Simulation summary

CH₄ on the (101) surface of α-cristobalite SiO₂ carrying 4.9 Cl atoms per nm², non-dissociative adsorption, θ = 0.61 nm⁻²
functional: r2SCAN+rVV10
shortest nonbonded distance from adsorbate C to surface Cl: 3.53 Å
largest change in C-H bond length on adsorption: 0.001 Å